{"compound": "Ba3Fe2O5Br2", "space_group": "I2_13", "method": "r²SCAN+U", "net moment [μB per atom]": 0.00}
{"compound": "NbGaAl", "space_group": "Cmcm", "method": "r²SCAN", "plasma frequency [eV]": 4.22, "rms Fermi velocity [×10⁵ m/s]": 5.85, "resistivity times mean free path [×10⁻¹⁶ Ω m²]": 17.2, "lowest plasma frequency [eV]": 3.21, "highest plasma frequency [eV]": 5.31, "resistivity times mean free path along best axis [×10⁻¹⁶ Ω m²]": 11.0}
{"compound": "CuRhTeO6", "space_group": "P-31c", "method": "HSE", "computed least direct gap [eV]": 0.39}
{"compound": "Dy2Tl", "space_group": "Pmmn", "method": "r²SCAN", "net spin moment without 4f moments (with spin-orbit coupling) [μB per formula unit]": 0.88}